fluorosulfuryl azide [Cc, monoclinic] / r2SCAN+rVV10 / B0 13 GPa
La4Sb2Te [I-42d] / r2SCAN+rVV10 / B0 61 GPa
PdPt31S32 [Immm, orthorhombic] / DFT-r2SCAN / B0 143 GPa
ordered Mg0.25Zn0.75O [Cm, monoclinic] / DFT-r2SCAN / B0 143 GPa
Mn2VO5 [Pnma, orthorhombic] / r2SCAN+U / B0 114 GPa
ErInTe2 [R-3m, rhombohedral] / DFT-r2SCAN / B0 33 GPa
manganese(III) arsenate [P21/c, monoclinic] / r2SCAN+U / B0 73 GPa
Mg8Sn [Cmcm, orthorhombic] / DFT-r2SCAN / B0 42 GPa
Ba2CaBi2 [Cmc21, orthorhombic] / r2SCAN+rVV10 / B0 26 GPa
Cs3SrCu4(SO4)8 [P1] / r2SCAN+U / B0 38 GPa
Pr2NiIr [P21/m] / DFT-r2SCAN / B0 77 GPa
CaZrPd2 [Fm-3m, cubic] / DFT-r2SCAN / B0 105 GPa
TaNbO5 [Pnma] / DFT-r2SCAN / B0 109 GPa
Cs4ZnP2 [R-3m, rhombohedral] / DFT-r2SCAN / B0 14 GPa
HfMnGe2 [Pbam] / DFT-r2SCAN / B0 111 GPa
LaPd4Si2 [P42/mnm, tetragonal] / DFT-r2SCAN / B0 145 GPa